{"formula": "Y2Ni5Si3", "sg": "Ibam", "xc": "r2SCAN", "remark": "the magnetic order is undecided", "magnetization M [μ_B/atom]": 0.0}
{"formula": "monoclinic Y2MoO6", "xc": "r2SCAN", "modulus of elasticity in shear [GPa]": 57, "E-modulus [GPa]": 149}